DFT results

- CaTi(PO4)2 (space group C2/c): DFT-r2SCAN elastic constant (C44) 80.7 GPa, elastic constant (C55) 43.4 GPa, elastic constant (C66) 52.3 GPa, elastic constant (C15) 3.8 GPa, elastic constant (C25) 9.9 GPa, elastic constant (C35) -4.3 GPa
- YScSe3 (space group R3): r²SCAN+rVV10 hole mass (in the ab plane) 1.0 m_e, hole mass (along c) 0.38 m_e